Simulation summary

Q: What does MACE-MPA-0 (machine-learned potential) give for PdAg [P-6m2]?
A: The energy relative to the CuPt type structure is 4.77 meV/atom.